Calculated properties

At the PBE+D3 level, the (100) surface of θ-aluminum(III) oxide (d$_{slab}$ = 5.8 Å) shows an IP of 6.97 eV.